| formula | space group | method | reflectance at 450 nm [%] | reflectance at 550 nm [%] | reflectance at 633 nm [%] | reflectance at 650 nm [%] |
|---|---|---|---|---|---|---|
| YNi2Sn | Fm-3m | r²SCAN | 38 | 46 | 57 | 58 |
| Rh2SiSb | P21/m | r²SCAN | 49 | 52 | 50 | 49 |
| MoMn2B4 | Immm | r²SCAN | 52 | 54 | 54 | 54 |
| Ba2Pt6SbP | C2/m | r²SCAN | 49 | 52 | 53 | 53 |